Cu<sub>2</sub>Ni<sub>2</sub>Co [R-3m], -1% biaxial strain in the (0001) plane / PBEsol / perpendicular strain ε<sub>⊥</sub> along the (0001) normal: 0.635 %
ordered Ga<sub>0.5</sub>Al<sub>0.5</sub>As<sub>0.5</sub>Sb<sub>0.5</sub> [R3m], +1% biaxial strain in the (0001) plane / PBE / perpendicular strain ε<sub>⊥</sub> along the (0001) normal: -0.476 %
AlGaInP<sub>3</sub> [P3m1], +2% biaxial strain in the (0001) plane / PBEsol / perpendicular strain ε<sub>⊥</sub> along the (0001) normal: -1.043 %
ordered Cd<sub>0.25</sub>Zn<sub>0.75</sub>O [R3m], +0.75% biaxial strain in the (0001) plane / PBEsol / perpendicular strain ε<sub>⊥</sub> along the (0001) normal: -0.641 %